Simulation summary

[DFT-PBE] tetragonal strontium calcium ruthenium oxide (SrCaRu2O6) (I-42m), -1.5% uniaxial strain along [100]: c-axis length = 8.029 Å, ρ_calc = 5.885 g/cm^3, mean nearest-neighbor separation = 2.094 Å, minimum first-shell distance around Sr = 2.563 Å, largest Sr–ligand distance in the first coordination shell = 2.765 Å, ⟨ε⊥⟩ = 0.487 %
[DFT-PBEsol] tetragonal yttrium scandium gallium nitride (YSc2GaN4) (I4/mmm): average volume per atom = 11.7 Å^3/atom